InAl5AsSb5 in P3m1, -1.5% biaxial strain in the (11-20) plane by HSE06 → calculated smallest direct gap 1.148 eV, elastic strain energy 4.884 meV per atom, average in-plane stress (tensile positive) -1.806 GPa
BSeCl in Amm2, -1% uniaxial strain along [010] by r²SCAN+D3(BJ) → calculated smallest direct gap 2.229 eV
tetragonal CdZn3Te4 in No. 115, +0.8% equibiaxial strain in (001) by CAM-B3LYP → calculated smallest direct gap 4.333 eV
rhombohedral Ag2MgSnCl6 in No. 146 by AK13 → calculated smallest direct gap 4.332 eV
trigonal KYS2 in No. 164 by PBEsol → calculated smallest direct gap 2.867 eV
CaSn2S3 in P-3m1 by HSE06 → calculated smallest direct gap 0.892 eV
monoclinic C2HgN2S2 in No. 14, using the C2HgN2Se2 cell parameters by evGW@r²SCAN → calculated smallest direct gap 5.778 eV
rhombohedral Al2O3 in No. 160, +1.2% equibiaxial strain in (10-10) by LDA → calculated smallest direct gap 4.141 eV [lab value: unstrained Al2O3 (α (sapphire), R-3c): band gap = 8.8 eV]
Al3PAsSb in Cm, +6.75% shear strain between [010] and [001] by HSE06 → calculated smallest direct gap 1.333 eV, elastic strain energy 15.19 meV per atom, τ_shear 2.991 GPa
hexagonal MoN2 in No. 187 by HSE06 → calculated smallest direct gap 1.782 eV
cubic Rb2HgSe in No. 225 by WC → calculated smallest direct gap 1.980 eV
monoclinic KNa2SbSeS3 in No. 8 by GW (G₀W₀@r²SCAN) → calculated smallest direct gap 3.871 eV